Simulation summary

formula & space group & case & functional & remark & result \\
\hline
NiAl (nickel monoaluminide) & Pm-3m & crystal surface cut parallel to the (2 -1 1) plane, unreconstructed, vicinal to Al-ended (100), second lowest-energy edge termination in PBEsol at midway chemical potentials, whose least coordinated atom is Ni with 8 neighbours, with 1 fewer Al atom per period than the crystal and its terraces would have & PBEsol & not checked against measurements & vacuum work function 4.5 eV \\
Rh (elemental rhodium) & Fm-3m & (111) cleavage with As replacing Rh atoms at the fracture plane, arsenic sheet concentration 4.0/nm², equivalent to 1 in every 4 primitive planar cells, neutral supercell, split at an interlayer distance of 2.19 Å and then relaxed, As on the exposed face & r2SCAN & - & vacuum work function (of the face with As) 4.8 eV \\
CuAl(100) surface & C2/m & outer planes as cut: Cu/Al/Al/Cu at depths of 0.0/0.9/1.2/1.3 Å, axes: 12.1 × 4.1 × 6.9 Å & r2SCAN+rVV10//rev-vdW-DF2 & not checked against measurements & vacuum work function 4.3 eV \\
Co(0001) with Pt on 1/4 of the lattice sites of the first layer & - & - & RPBE & the added element's arrangement is assumed & vacuum work function 4.9 eV \\